DFT results

formula	space group	functional	net magnetization [μ_B/atom]
Y4Co3RuO14	No. 166	r²SCAN+U	0.00